Simulation summary

Compound  Space group  Case  Functional  Remark  Isotropic ²⁷Al HFCC [MHz]  ²⁷Al anisotropic hyperfine constant b (A∥ = a + 2b) [MHz]
alpha-Al2O3  R-3c  Mg_{Al}–Si_{Al} center, charge +1, spin 1/2, about C1 symmetry, nucleus: Al with 6 O at 1.83 to 1.98 Å, 1.87 Å from the atom with the most spin  DD-PBE0 on HSE06 geometries  the isotropic part lacks core polarization  -24.7  1.06
wurtzite AlN  -  Cr_{Al}, charge +2, spin 1/2, about Cs symmetry, nucleus: Al with 4 N at 1.86 to 1.99 Å, 3.11 Å from the atom with the most spin, mean of 4 alike  HSE06  the isotropic part lacks core polarization  12.8  1.40